First-principles data

Task: estimate the SOGGA result for the (100) surface of HfGeTe (P4/nmm) (7.7 Å film).
Answer: average DOS within approximately ±0.2 eV of the Fermi level 0.304 states/eV per atom

Q: What does DFT (r2SCAN) give for Ag substituting for Nb in A15 Nb3Sn (1-in-24 replacement)?
A: The average DOS within approximately ±0.4 eV of the Fermi level is 0.893 states/eV per atom.

Q: What does r2SCAN+D4 give for tetragonal ordered CuIn0.5Al0.5Te2(100) surface (I-4) (6.1 Å thick layer)?
A: The calculated Eg (direct) is 0.998 eV.

Q: What does optB88-vdW give for a neutral Sb-on-Sn antisite in tetragonal SbSn4Sr3 (I4/mcm) (supercell size: 32 atoms)?
A: The average DOS within approximately ±0.4 eV of the Fermi level is 0.448 states/eV per atom.

Task: estimate the DFT (LDA) result for monoclinic CsGaSe2(001) surface (C2/c) (11.3 Å thick layer) (remark: doubtful: it includes the strain energy of another functional's geometry).
Answer: E_surf 0.4 J/m2

Task: estimate the HSE12s+SOC result for trigonal F6HgLiRb(11-20) surface (P312) (8.1 Å thick layer).
Answer: conduction band minimum below the vacuum level 8.5 eV

Task: estimate the DFT (r2SCAN) result for orthorhombic ordered Cd0.5Hg0.5S(010) surface (Pmc21) (14.3 Å thick layer).
Answer: ionization energy 6.1 eV

Task: estimate the PET-OMat-S (machine-learned potential) result for Pb substituting for Cu in tetragonal CuInTe2 (I-42d) (1-in-8 replacement).
Answer: energy of substitution 0.7 eV

Task: estimate the HISS result for an ultrathin sheet of orthorhombic S4SnW (Pmmn) (1-layer-thick film).
Answer: calculated bandgap 0.0 eV

Task: estimate the DFT (PBEsol) result for the (100) surface of SrPt2SnAs (P21/m) (9.1 Å film).
Answer: average DOS within approximately ±0.2 eV of the Fermi level 0.523 states/eV per atom

Q: What does HSE12s give for a neutral missing Zn atom (next to 4 Ag and 8 Zn) in tetragonal Ag2AlZn5 (I4/mmm) (supercell size: 32 atoms)?
A: The average DOS within approximately ±0.4 eV of the Fermi level is 0.257 states/eV per atom.

Q: What does DFT (PBEsol) give for tetragonal O4PtSn(110) surface (I41md) (9.3 Å thick layer)?
A: The conduction band minimum below the vacuum level is 6.3 eV.

Q: What does DFT (r2SCAN) give for a neutral Ag-on-Mg antisite in SrMgAgZn (R3m) (32-atom cell)?
A: The average outward movement of the atoms coordinating the defect site is -0.021 Å and the maximum host-atom displacement is 0.065 Å.

Q: What does SevenNet-l3i5 (machine-learned potential) give for the (100) surface of Ta5Pd (Cmmm) (4.6 Å film)?
A: The E_surf is 1.5 J/m2.

Q: What does rVV10 give for a neutral missing S atom (site 3 of 4) in monoclinic NbPt2S8Sn (C2/m) (supercell size: 24 atoms)?
A: The average DOS within approximately ±0.4 eV of the Fermi level is 0.355 states/eV per atom.

Q: What does HSEsol give for an ultrathin sheet of rhombohedral CI2Y2 (R-3m) (2-layer stack)?
A: The ionization energy is 5.6 eV.

Q: What does DFT (LDA) give for As substituting for S (next to 2 Hg and 4 Mg) in Mg3HgS4 (Cmmm) (1 in 16) (remark: doubtful)?
A: The net spin magnetisation per cell is 0.149 μ_B and the maximum spin magnetic moment on a single atom is 0.053 μ_B.

Q: What does MACE-MPA-0 (machine-learned potential) give for tetragonal CuSi2Zr (P4/nmm)?
A: The V/N is 16 Å3/atom.

Q: What does DFT (r2SCAN) give for the (100) surface of BeCd2SeTe2 (I-4m2) (8.5 Å film)?
A: The conduction band minimum below the vacuum level is 3.6 eV.

Task: estimate the DFT (r2SCAN) result for orthorhombic MnPZr(010) surface (Pnma) (7.2 Å thick layer).
Answer: average DOS within approximately ±0.2 eV of the Fermi level 0.546 states/eV per atom, spin polarization near EF -10.23 % and maximum spin magnetic moment on a single atom 3.866 μ_B

Task: estimate the DFT (PBEsol) result for N substituting for O (site 1 of 3) in monoclinic CsNbO8P2 (C2/m) (1-in-24 replacement).
Answer: net spin magnetisation per cell 1 μ_B and maximum spin magnetic moment on a single atom 0.403 μ_B

Q: What does DFT (LDA) give for orthorhombic Al3PtRhRu(010) surface (Amm2) (6.2 Å thick layer) (remark: doubtful: it includes the strain energy of another functional's geometry)?
A: The E_surf is 2.5 J/m2.

Task: estimate the DFT (r2SCAN) result for Zr substituting for Ti in cubic CoFeTiV (F-43m) (1-in-8 replacement) (remark: doubtful).
Answer: lattice constant a 5.900 Å, average distance from the dopant site to its 8 nearest neighbors 2.626 Å and change in cell volume per atom 1.678 %

Task: estimate the DFT (PBEsol) result for rhombohedral BiF6Rb(11-20) surface (R-3) (7.8 Å thick layer).
Answer: ionization energy 9.8 eV